Compound, Space group, Case, Method, Remark, Highest zone-center phonon [cm-1]
orthorhombic YCoC2, Amm2, -, PET-OMAD-S (machine-learned potential), without LO-TO splitting, 1302
orthorhombic Zn2PtAg, Pmmm, -, DFT-r2SCAN, without LO-TO splitting, 184
cubic Ni4InGe3, Im-3m, at the lattice parameters of Ni4AlGe3, PET-OMat-S (machine-learned potential), without LO-TO splitting, 277
trigonal HfV2SiC4, P3m1, -, HSE12, without LO-TO splitting, 739
rhombohedral ordered Sn0.4Ge0.2Si0.4, R-3m, "biaxial ε∥ = -0.8%, (0001) plane", PET-MAD-S 1.6 (machine-learned potential), without LO-TO splitting, 425
tetragonal LiZn2GaSe4, I-42m, -, MACE-MPA-0 (machine-learned potential), without LO-TO splitting, 363
orthorhombic GaAl3Sb3As, Pmm2, "biaxial ε∥ = -1.5%, (100) plane", PBE0-1/3, without LO-TO splitting, 366
Zr3IrGa5, P-62m, -, DFT-PBEsol, without LO-TO splitting, 236